First-principles data

With r²SCAN, we obtain for Tl substituting for Cd (Tl_Cd) in CdAl2SnO6 (R3, rhombohedral) (1/7 substitution) (remark: doubtful: the moment doesn't fit the electron count, so bands are partly filled on this k-mesh) a total spin moment per cell of 0.750 μB and a largest on-site spin moment of 0.185 μB.
With GGA-PBEsol, we obtain for Be substituting for B (Be_B) in K2LiBO3 (C2, monoclinic) (1/4 substitution) a total spin moment per cell of 1 μB and a largest on-site spin moment of 0.307 μB.
Calculations on Sb substituting for Te (Sb_Te) (site 2 of 4) in Hg2ZnSTe2 (Cm, monoclinic) (1/12 substitution) with r2SCAN+rVV10 (remark: doubtful) yield a total spin moment per cell of 0.250 μB and a largest on-site spin moment of 0.047 μB.
Calculations on a neutral vacancy on the Br sublattice (V_Br) in Ca2MnBr6 (P-31m, trigonal) (supercell size: 27 atoms) with r2SCAN+rVV10 yield a total spin moment per cell of 14 μB and a largest on-site spin moment of 4.619 μB.